First-principles data

Within DFT (r2SCAN), Y3In3ZrTe8 (space group R-3m) is found to have an average volume per atom of 34.9 Å^3/atom. Within DFT (r2SCAN), BePb3Sn2Te6 (space group C2/m) is found to have a calculated band gap of 0.32 eV. CsCl-type YCu was studied in SCAN+rVV10, where its electronic density of states near the Fermi level (within about 0.4 eV) equals 0.585 states/eV per atom. Within AM05, In3GaN4 (space group R-3m) is found to have a calculated minimum vertical band gap of 0.398 eV. Mg2ScAl3O8 (space group Cm) was studied in MACE-MPA-0 (machine-learned potential), where its E_form equals -3.07 eV per atom. Within rev-vdW-DF2, CdZn3Se3Te (space group Cm) (uniaxial [001] strain of +1.5%) is found to have a calculated minimum vertical band gap of 0.160 eV. Within BLYP, RhPtZnCd (space group Pmmm) is found to have an E_form of -0.26 eV per atom. Within DFT (r2SCAN), CsLaSe2 (space group P-3m1) (lattice parameters set to CsYSe2 values) is found to have a calculated band gap of 2.35 eV. Within DFT (PBEsol), La6Al2O (space group Fm-3m) is found to have a bulk modulus of 42 GPa. Within PBEsol+D3(BJ), CsLi2As (space group R-3m) is found to have a lowest zone-centre optic mode frequency (negative when imaginary) of 41.95 1/cm. Within r2SCAN+rVV10, Ag3AlB8 (space group P6/mmm) is found to have an electronic density of states near the Fermi level (within about 0.4 eV) of 0.216 states/eV per atom. Within PET-OMat-S (machine-learned potential), Pb4CdSe2Te3 (space group R3m) is found to have a modulus of rigidity (Hill average) of 13.49 GPa, a VRH Young's modulus of 36.60 GPa, an elastic tensor component C11 of 59.43 GPa, an elastic tensor component C12 of 36.36 GPa, an elastic tensor component C13 of 32.41 GPa and an elastic tensor component C33 of 61.30 GPa. TiMoSi3C5 (space group P3m1) (+2% biaxial strain in (0001), no Poisson relaxation) was studied in PET-OMat-S (machine-learned potential), where its strain energy E_s equals 11.86 meV per atom and its avg. in-plane stress (+ = tension) equals 8.018 GPa. In experiments on unstrained Mn2CoAl (inverse Heusler, F-43m), the saturation moment per atom is 0.5 μB. Mn2CoAl (space group F-43m) (+3% biaxial strain in (110), no Poisson relaxation) was studied in rev-vdW-DF2, where its magnetization M equals 1.89 Bohr magnetons per atom. NbAu5 (space group P2/m) was studied in hybrid DFT (HSE06), where its average volume per atom equals 17.6 Å^3/atom. Within r2SCAN+rVV10, Cs2TiBr5I (space group I4mm) ((110) in-plane biaxial strain of -1%) is found to have an average volume per atom of 34.4 Å^3/atom.